Compound & Space group & Case & observed & Functional & Remark & Result \\
\hline
CsAgBr2 & P4/mmm & - & - & DFT-PBEsol & - & shear modulus (VRH average) 7.02 GPa; Hill-averaged Young's modulus 18.94 GPa; maximum zone-centre phonon frequency ω_max of the modelled cell 155.5 cm^-1; Poisson's ratio (Voigt–Reuss–Hill average) 0.349 \\
BaPtSn₃ & I4mm & - & - & DFT-r2SCAN & - & formation energy from the elements -0.7 eV/atom \\
InGaAsSb & Pmm2 & under uniaxial strain of -3% in the [100] direction & - & MACE-MPA-0+D3(BJ) (machine-learned potential) & - & total energy per atom referenced to zero strain 4.074 meV/atom; uniaxial stress (tension positive) -1.536 GPa \\
full-Heusler MnCo₂Sn & - & biaxially strained by -3% in the (001) plane & - & DFT-r2SCAN & without LO-TO splitting & maximum zone-center phonon frequency (no LO-TO splitting) 263 cm^-1 \\
HfSSe & P3m1 & -1.6% biaxial strain in the (0001) plane & - & HSE06+D3(BJ) & - & theoretical bandgap 0.5 eV \\
CuAlSe₂ (copper aluminum diselenide) & P4₂/m & - & CuAlSe2 (chalcopyrite, I-42d): band gap = 2.7 eV (direct) & evGW@r²SCAN & - & theoretical direct band gap 4.592 eV \\
Ta₂GeC & P6₃/mmc & - & - & DFT-r2SCAN & - & calculated density 13.10 g cm⁻³; mean nearest-neighbour (NN) spacing 2.327 Å; lattice parameter a 3.253 Å; unit cell dimension c 12.35 Å; mean Ta-site bond distance (CN = 3) 2.203 Å \\
KPbSeI & R3m & - & - & DFT-r2SCAN & - & formation energy from the elements -1.2 eV/atom \\